Calculated properties

[HSE06+D3(BJ)] 4Hb-tantalum(IV) sulfide: near-Fermi-level density of states (DOS, window half-width ≈ 0.4 eV) = 0.433 states/eV per atom
[TM] Zr3Ti5N8 (F222), C substituting for N (site 2 of 5), 1 in 16: near-Fermi-level density of states (DOS, window half-width ≈ 0.4 eV) = 0.413 states/eV per atom
[MS0] trigonal ordered TaW0.5Mo2.5N4 (#156): near-Fermi-level density of states (DOS, window half-width ≈ 0.4 eV) = 0.342 states/eV per atom
[optB86b-vdW] triclinic Sn3Ge4Si5 (#1), neutral missing Ge atom (site 4 of 4), 24-site supercell: near-Fermi-level density of states (DOS, window half-width ≈ 0.4 eV) = 0.202 states/eV per atom
[r²SCAN+SOC] orthorhombic Ti2WPd3Ge3 (#38), neutral missing Ge atom (next to 6 Pd, 2 Ti and 1 W), 36-site supercell: near-Fermi-level density of states (DOS, window half-width ≈ 0.4 eV) = 0.666 states/eV per atom
[DFT (LDA)] hexagonal Ti3Co2Al3 (#189), neutral Ti-on-Al antisite, 24-site supercell: near-Fermi-level density of states (DOS, window half-width ≈ 0.4 eV) = 0.817 states/eV per atom
[DFT-PBEsol] tetragonal CaPt7Bi2P2 (#139), Co incorporated on the Pt sublattice (12-fold site), on 1 of 14 sublattice sites: near-Fermi-level density of states (DOS, window half-width ≈ 0.4 eV) = 0.534 states/eV per atom, spin polarization P close to the Fermi level = -33.86 %, total spin moment per cell = 1.146 μ_B, largest on-site spin moment = 1.323 μ_B
[DFT-HSE06] tetragonal Ba2SrMgO (#123), neutral Ba-on-Mg antisite, 30-site supercell: near-Fermi-level density of states (DOS, window half-width ≈ 0.4 eV) = 0.665 states/eV per atom
[DFT-PBEsol] tetragonal Ru2CoNiAl4 (#123): near-Fermi-level density of states (DOS, window half-width ≈ 0.4 eV) = 0.317 states/eV per atom
[rVV10] orthorhombic WTe2 (tungsten telluride) (#62): near-Fermi-level density of states (DOS, window half-width ≈ 0.4 eV) = 0.287 states/eV per atom
[DFT-r2SCAN] Mg5Ag4Cu (P4/mmm), neutral Mg vacancy (site 1 of 3), 40-atom cell: near-Fermi-level density of states (DOS, window half-width ≈ 0.4 eV) = 0.289 states/eV per atom
[BEEF-vdW] cubic AuCuSi (#216), neutral O interstitial, 24-site supercell: near-Fermi-level density of states (DOS, window half-width ≈ 0.4 eV) = 0.335 states/eV per atom
[DFT-PBEsol] Sr2Ir4InGe3 (C222), Si substituting for Ge (4-fold site), 1 in 9: near-Fermi-level density of states (DOS, window half-width ≈ 0.4 eV) = 0.437 states/eV per atom
[MVS] TiAl3-type Pd3In (I4/mmm), Re substituting for In, 1 in 8: near-Fermi-level density of states (DOS, window half-width ≈ 0.4 eV) = 0.518 states/eV per atom
[DFT-r2SCAN] monoclinic Ag3In2GaSe6 (#12): near-Fermi-level density of states (DOS, window half-width ≈ 0.4 eV) = 0.269 states/eV per atom, mixing energy relative to AgInSe2 and AgGaSe2 in the R-3m structure = 6.485 meV/atom
[r²SCAN+D3(BJ)] trigonal NbSn4S8Se2 (#164), Sb incorporated on the Sn sublattice (next to 3 S and 3 Se), on 1 of 16 sublattice sites: near-Fermi-level density of states (DOS, window half-width ≈ 0.4 eV) = 0.212 states/eV per atom
[DFT-HSE06] tetragonal HfTiGe (#129), neutral Ti-on-Ge antisite, 24-site supercell: near-Fermi-level density of states (DOS, window half-width ≈ 0.4 eV) = 0.604 states/eV per atom
[DFT-HSE06] orthorhombic In2Al2NAs3 (#38): near-Fermi-level density of states (DOS, window half-width ≈ 0.4 eV) = 0.105 states/eV per atom
[DFT-PBEsol] ZrRh3Ge2 (P63/mmc), neutral Ge-on-Rh antisite (11-fold site), 36-atom cell: near-Fermi-level density of states (DOS, window half-width ≈ 0.4 eV) = 0.433 states/eV per atom
[TM] rhombohedral MgTi2C (#166), Si incorporated on the C sublattice, on 1 of 7 sublattice sites: near-Fermi-level density of states (DOS, window half-width ≈ 0.4 eV) = 0.610 states/eV per atom
[DFT-r2SCAN] Ti2Mo5 (R-3m), Pb substituting for Mo (site 2 of 3), 1 in 20: near-Fermi-level density of states (DOS, window half-width ≈ 0.4 eV) = 0.780 states/eV per atom
[DFT-HSE06] tetragonal HfZr2Pd (#123), neutral missing Hf atom, 32-site supercell: near-Fermi-level density of states (DOS, window half-width ≈ 0.4 eV) = 0.778 states/eV per atom
[rVV10] triclinic MoV3S8 (#1), N incorporated on the S sublattice (site 5 of 8), on 1 of 16 sublattice sites: near-Fermi-level density of states (DOS, window half-width ≈ 0.4 eV) = 0.492 states/eV per atom, spin polarization P close to the Fermi level = -5.67 %, total spin moment per cell = 3.006 μ_B, largest on-site spin moment = 0.763 μ_B
[DFT-PBEsol] orthorhombic Co5Cu (#31), Fe incorporated on the Co sublattice (next to 10 Co and 2 Cu), 10% Fe doping: near-Fermi-level density of states (DOS, window half-width ≈ 0.4 eV) = 1.004 states/eV per atom, spin polarization P close to the Fermi level = -53.71 %, total spin moment per cell = 16.71 μ_B, largest on-site spin moment = 2.435 μ_B
[DFT-HSE06] PtTe2 (P-3m1), Nb substituting for Pt, 5.56% Nb: near-Fermi-level density of states (DOS, window half-width ≈ 0.4 eV) = 0.307 states/eV per atom
[DFT-PBEsol] rhombohedral Y8Si3PTe4 (#166), Hf incorporated on the Y sublattice (next to 3 Si and 3 Te), on 1 of 16 sublattice sites: near-Fermi-level density of states (DOS, window half-width ≈ 0.4 eV) = 0.263 states/eV per atom
[DFT-PBEsol] orthorhombic Ti2GaGe3 (#38), neutral missing Ti atom (site 1 of 2), 54-site supercell: near-Fermi-level density of states (DOS, window half-width ≈ 0.4 eV) = 0.391 states/eV per atom
[DFT-HSE06] tetragonal YW4O12 (#139): near-Fermi-level density of states (DOS, window half-width ≈ 0.4 eV) = 0.180 states/eV per atom
[r²SCAN+D3(BJ)-ATM] orthorhombic Sc2IrInO8 (#65), neutral missing O atom (next to 1 In and 2 Sc), 24-site supercell: near-Fermi-level density of states (DOS, window half-width ≈ 0.4 eV) = 0.446 states/eV per atom
[DFT-r2SCAN] tetragonal ZrS (zirconium monosulfide) (#129), Mg incorporated on the Zr sublattice, 12.5% Mg doping: near-Fermi-level density of states (DOS, window half-width ≈ 0.4 eV) = 0.499 states/eV per atom
[DFT-HSE06] hexagonal Au2Bi3 (#194), neutral missing Bi atom (6-fold site), 30-site supercell: near-Fermi-level density of states (DOS, window half-width ≈ 0.4 eV) = 0.379 states/eV per atom
[revTPSS] tetragonal YbRu2Si2 (#139): near-Fermi-level density of states (DOS, window half-width ≈ 0.4 eV) = 0.423 states/eV per atom